With GFN1-xTB (tight binding), we obtain for monoclinic AlAs3Ga3N [Pm] (+1% (001) biaxial strain) a volume per atom of 20.5 Å³ per atom.
Calculations on In5GaP6 [P-4m2] with PET-MAD-S 1.6 (machine-learned potential) yield a volume per atom of 24.8 Å³ per atom.